DFT results

With ωB97X-D3(BJ), we obtain for the vapor-phase protolysis WOF4 + (CH3)2NNH2 -> WO(CH3N(CH3)NH)F3 + HF a W-F distance (reacting bond in the first reactant) of 1.85 Å, a W-F Mayer bond order (reacting bond in the first reactant) of 1.02, a Hirshfeld charge on the W in the first reactant of 1.01 e, a H-N distance (reacting bond in the second reactant) of 1.01 Å and a H-N Mayer bond order (reacting bond in the second reactant) of 0.99.
With ωB97X-D3(BJ), we obtain for the gas-phase abstraction WF6 + GeH3 → WF5 + GeH3F a W-F distance (reacting bond in the first reactant) of 1.84 Å, a W-F Mayer bond order (reacting bond in the first reactant) of 1.09 and a Hirshfeld charge on the W in the first reactant of 0.99 e.
Calculations on a gas-phase ligand-exchange intermediate (reactants WH3F3 + AlH3, products WH4F2 + AlH2F) (singlet, with both the reactant and the product bonds) with ωB97X-D3(BJ) yield a W-F distance (bond that the reaction breaks) of 2.16 Å, a W-F Mayer bond order (bond that the reaction breaks) of 0.30, a Al-H distance (bond that the reaction breaks) of 1.75 Å, a Al-H Mayer bond order (bond that the reaction breaks) of 0.47, a W-H distance (bond that the reaction forms) of 1.93 Å and a W-H Mayer bond order (bond that the reaction forms) of 0.39.
Calculations on an intermediate of the gas-phase ligand exchange WOF4 + Al(N(CH3)2)3 → WO(N(CH3)2)F3 + Al(N(CH3)2)2F (singlet, with both the reactant and the product bonds) with ωB97X-D3(BJ) yield a W-F distance (bond that the reaction breaks) of 2.20 Å, a W-F Mayer bond order (bond that the reaction breaks) of 0.31, a Al-N distance (bond that the reaction breaks) of 2.01 Å, a Al-N Mayer bond order (bond that the reaction breaks) of 0.54, a W-N distance (bond that the reaction forms) of 2.12 Å and a W-N Mayer bond order (bond that the reaction forms) of 0.75.
Calculations on the transition state for conversion of W(NH2)2F4 and NH3 into W(NH2)3F3 and HF by homogeneous vapor-phase protonolysis (singlet pathway) with ωB97X-D3(BJ) yield a W-F distance (breaking bond) of 2.58 Å, a W-F Mayer bond order (breaking bond) of 0.22, a H-N distance (breaking bond) of 1.51 Å, a H-N Mayer bond order (breaking bond) of 0.22, a W-N distance (forming bond) of 2.09 Å and a W-N Mayer bond order (forming bond) of 0.86.
Calculations on the gas-phase ligand exchange WH3(O)F + SiH4 → WH4(O) + SiH3F with ωB97X-D3(BJ) yield a W-F distance (reacting bond in the first reactant) of 1.87 Å, a W-F Mayer bond order (reacting bond in the first reactant) of 0.95, a Hirshfeld charge on the W in the first reactant of 0.67 e, a Si-H distance (reacting bond in the second reactant) of 1.48 Å, a Si-H Mayer bond order (reacting bond in the second reactant) of 0.96 and a Hirshfeld charge on the Si in the second reactant of 0.29 e.